With ωB97X-D3(BJ), we obtain for gaseous Nb(OEt)5⁻ (doublet, anion of: pentaethoxoniobium) a shortest Nb-O distance (center to ligand) of 1.944 Å, a longest Nb-O distance (center to ligand) of 2.044 Å, a smallest O-Nb-O angle of 87 degrees and a largest O-Nb-O angle of 172 degrees.
With r²SCAN+rVV10, we obtain for single-layer NbOCl2 with the NbOI2-type structure (at +2% strain along the halogen-bridged axis with the other axis held, uniform polarization reversal at fixed lattice, at the transition state) (remark: not checked against measurements) a shortest Nb-O distance (Nb with 6 neighbors) of 1.82 Å, a longest Nb-O distance (Nb with 6 neighbors) of 2.05 Å, a shortest Nb-Cl distance (Nb with 6 neighbors) of 2.44 Å and a longest Nb-Cl distance (Nb with 6 neighbors) of 2.54 Å.